Calculated properties

a-InGaZnO₄ obtained at a quenching rate of 3 K ps⁻¹, O atom (bonded to 1 In and 3 Ga; to 1 In and 2 Ga without the defect; 2.40 Å from the defect) at interstitial H (charge -1; as H on metal; nearest metals Ga at 1.7 Å, Zn at 1.8 Å, Ga at 2.5 Å, In at 2.9 Å and In at 3.2 Å)
functional: r²SCAN
remark: not checked against measurements; a learned potential made the glass; usually not the lowest form at this charge; without the cell's charged background, about 0.2 eV higher per unit of positive charge; with the core hole its sign may differ
initial-state oxygen 1s core-electron binding energy minus its mean value in the film without defects: 0.26 eV
ΔE_B(O 1s, initial state) with respect to the same site in the defect-free cell: 0.05 eV